DFT results

| crystal | system | method | remark | result |
|---|---|---|---|---|
| reaction Ru(C6H6)(chd)* → Ru(cyclo[CH2CHCHCHCHCH])(C6H6)* + H* on Ru(0001) | chd: 1,3-cyclohexadiene | RPBE//rev-vdW-DF2 | this method puts whole depositions too far uphill | ΔrE for separately adsorbed species -0.99 eV |
| amorphous InGaZnO4 (a-InGaZnO4) | O atom (neighbours Ga at 1.85 Å (which has 4 O), In at 2.05 Å (5 O), Zn at 2.09 Å (5 O); 2.68 Å from the defect) at an O vacancy (charge +2; the missing O was bonded to 1 In, 1 Ga and 1 Zn; nearest metals Ga at 2.3 Å, In at 2.5 Å, Zn at 2.7 Å, Ga at 2.7 Å and Ga at 3.2 Å) | r2SCAN with a full core hole | such values missed their lab check; a learned potential made the glass | O K-edge XAS onset shift vs. the same atom in the defect-free structure -0.40 eV; ΔE_centroid (O K-edge XAS, relative to the same atom without the defect) 0.10 eV |
| wurtzite-structure AlN with 8.33% of its cation sites occupied by B | uniform switching path through layered-hexagonal, (0001) film, ε_biax = -3%, one quasirandom Al44B4N48 cell | DFT-r2SCAN | the same calculation in r2SCAN+rVV10 missed its lab check; real films switch at far lower fields | intrinsic switching field from the maximum slope of the energy path, forward 52.2 MV/cm; intrinsic switching field from the maximum slope of the energy path, backward 53.0 MV/cm |
| one Ga atom on free-standing monolayer 1T-PtSe2 with one Se vacancy in the upper face | where it lands from above, in a periodic sheet of 47 atoms | HSE06+rVV10 on r2SCAN+rVV10 geometries | - | HOMO energy relative to the vacuum level on the atom's side -5.46 eV; LUMO energy relative to the vacuum level on the atom's side -5.03 eV |
| gas-phase reaction Ir(hfac)(CO)2 → Ir(CF3)(CO)2 + CF3C(O)CHCO | hfac: hexafluoroacetylacetonate | PBE0-D3(BJ) | a bond opens before this saddle, over an unknown barrier | TS imaginary mode frequency (absolute value) 306 cm⁻¹; TS bond distance of the cleaving C–C bond 1.895 angstrom; dTS(Ir-O), breaking bond 3.085 angstrom; r(Ir···C) of the newly forming bond in the transition structure 2.528 angstrom |
| gas-phase dissociative electron attachment e⁻ + iPrCpH → C5H5 (SMILES [C]1=CC=CC1) + iPr⁻ | parent molecule: 1-isopropylcyclopentadiene | PBE0-D3(BJ)//ωB97X-D3(BJ) | not checked against measurements | 0 K thermochemical threshold energy 4.71 eV |
| pristine Mo(110) | reaction RuCpEt(CO)2 → Ru(C5H5)Et(CO)* + CO* (RuCpEt(CO)2 = dicarbonyl(cyclopentadienyl)(ethyl)ruthenium), at a gas pressure of 10 Pa, in a 1.12 nm² simulation cell | transition-state theory on rev-vdW-DF2//r2SCAN+rVV10 | this method missed its lab check on sticking probabilities | log10(k/s⁻¹) from the adsorbed state at 250 °C 11.9 |
| single Mo adatom on W(110) with Sb in a quarter of its top layer | - | RPBE | the same calculation in r2SCAN+rVV10 missed its lab check on metal adatoms; the adatom is metastable, as it's lower once it enters or rearranges the surface; the added element's arrangement is assumed | adsorption energy relative to the free atom (negative = bound) -4.006 eV |
| Al(CH3)BrCl(ads) → AlBrCl(ads) + CH3(ads) on γ-TiAl(110) with Al termination | - | RPBE//rev-vdW-DF2 | this method puts whole depositions too far uphill | ΔrE for separately adsorbed species 0.20 eV |
| amorphous Ga-Zn oxide (Ga:Zn = 5:1) | Ga atom (with a share of the trapped electrons; neighbours O at 1.90, 1.91 and 2.09 Å; nearest metal Ga at 2.54 Å; 1.79 Å from the defect) at an O vacancy holding one H (charge -1; as H on metal; the missing O was bonded to 2 Ga and 1 Zn; nearest metals Ga at 1.2 Å, Ga at 1.8 Å, Zn at 2.5 Å, Ga at 3.3 Å and Ga at 3.3 Å) | HSE06 ΔSCF on r2SCAN geometries | not checked against measurements; a learned potential made the glass; metals trap two of the electrons, and in HSE06 such forms are almost never as stable as charge +1; without the cell's charged background, about 0.2 eV higher per unit of positive charge | ΔBE(Ga 2p) relative to the Ga mean in the defect-free film -0.97 eV |
| elementary step Ti(NH3)Cl* → TiCl* + NH3* on TiN(100) with mixed N/Ti termination | - | optB88-vdW//rev-vdW-DF2 | the same calculation in rev-vdW-DF2 missed its lab check | activation energy from the adsorbed reactant 0.56 eV |
| diamond-cubic Ge | interstitial Li, in the most stable geometry along its diffusion pathway | DFT-HSE06 | the same calculation in r2SCAN missed its lab check | relaxation volume at charge +1, Fermi level at the top of the valence band 8.4 Å³; relaxation volume for q = +1, EF at the CBM 16.5 Å³ |